Calculated properties

DFT (r2SCAN) predicts that rhombohedral Mg2Ni3Al in R-3m has a ρ(300 K) of 9.2 μΩ-cm. DFT (r2SCAN) predicts that orthorhombic La3Ni4Si4 in Immm has a ρ(300 K) of 70.0 μΩ-cm.